HSE predicts that Zr₃Ba₄Se₁₀ [I4/mmm] has a formation energy of -1.88 eV/atom.
r²SCAN gives Sn₃Au₂In₂ [I4/mmm] a formation energy of 0.05 eV/atom.
r²SCAN gives ZrPo [P6₃/mmc] a formation energy of -0.36 eV/atom.
HSE predicts that LuNb2Al4 [I4/mmm] (remark: doubtful: it includes the strain energy of another functional's geometry) has a formation energy of -0.49 eV/atom.
HSE06+D3(BJ) predicts that PdGeSe4 [P2/m] (remark: doubtful: it includes the strain energy of another functional's geometry) has a formation energy of -0.26 eV/atom.
HSE gives Bi₂KRbCs₄ [P6̄2m] a formation energy of -0.42 eV/atom.
r²SCAN gives Au7Ni2 [P-31m] a formation energy of 0.10 eV/atom.
r²SCAN gives Mn₂CaO₃ [Cmmm] a formation energy of -2.19 eV/atom.
r²SCAN predicts that Hg₃MgSTe₃ [Pmm2] has a formation energy of -0.45 eV/atom.
vdW-DF3-opt2 predicts that Sn₂Zn₂SrBa [P3̄m1] (remark: doubtful: it includes the strain energy of another functional's geometry) has a formation energy of -0.59 eV/atom.
WC predicts that MgGeSe₂ [P4/mmm] (remark: doubtful: it includes the strain energy of another functional's geometry) has a formation energy of -0.76 eV/atom.
PET-OMat-S (machine-learned potential) predicts that Al₅YB₂N₈ [P3m1] has a formation energy of -1.03 eV/atom.